scalar-relativistic ωB97M-V run on isolated neutral As–Y atom pair, lowest-lying state found, measured from the free-atom dissociation limit (remark: not checked against measurements) finished: energy relative to the separated atoms at R = 0.7 Å = 626.9 eV, energy relative to the separated atoms at R = 0.8 Å = 380.2 eV, energy relative to the separated atoms at R = 0.9 Å = 243.3 eV, energy relative to the separated atoms at R = 1 Å = 160.1 eV, energy relative to the separated atoms at R = 1.1 Å = 106.5 eV, energy relative to the separated atoms at R = 1.2 Å = 70.81 eV